Computed values

formula, system, method, remark, isotropic ⁶⁹Ga hyperfine coupling a [MHz], axial ⁶⁹Ga hyperfine coupling b (A∥ = a + 2b) [MHz]
wurtzite GaN, "pair made of the N vacancy and Sc incorporated on the Ga sublattice, charge -1, spin 1, about Cs symmetry, nucleus: Ga with 3 N at 1.99 to 2.00 Å, 2.87 Å from the atom with the most spin", DD-PBE0 on HSE06 geometries, the ground state is unsure; the isotropic part lacks core polarization, 700, 24.4